compound; space group; system; functional; result
PdPtZr2; Cmmm; -; DFT-r2SCAN; "density of states within about 0.2 eV of the Fermi level 1.011 states/eV per atom; mean Fermi velocity 4.486 10⁵ m/s; Drude plasma energy (mean over directions) 6.271 eV; resistivity times mean free path, ρλ (mean over directions) 7.115 10⁻¹⁶ Ω m²"
PtCoSi4; P4/mmm; external pressure of 12 GPa; WC; density of states within about 0.2 eV of the Fermi level 0.204 states/eV per atom
RhLaP; I41md; -; HISS+SOC; density of states within about 0.2 eV of the Fermi level 0.369 states/eV per atom
Al2Ru4TaTi; P4/mmm; -; LAK; density of states within about 0.2 eV of the Fermi level 0.596 states/eV per atom